First-principles data

Task: estimate the r2SCAN + SOC result for electron transport in RuTaAs in F$\bar{4}$3m (remark: The undoped crystal's own electrons and holes change the coefficient by 10 μV/K or more up to 10¹⁸ per cm³ at 900 K, and the second set's often at heavier doping and lower temperature too. Those values hang on the gap, and on giving electrons and holes the same relaxation time. r2SCAN usually makes a gap too narrow. HSE06 gives these bands a gap of 1.32 eV).
Answer: highest power factor normalised by the relaxation time at room temperature with a Seebeck coefficient of magnitude no less than 100 microvolts per K 8.6 ×10¹⁰ W/(m K² s) and highest power factor normalised by the relaxation time at 600 K with a Seebeck coefficient of magnitude no less than 100 microvolts per K 48 ×10¹⁰ W/(m K² s)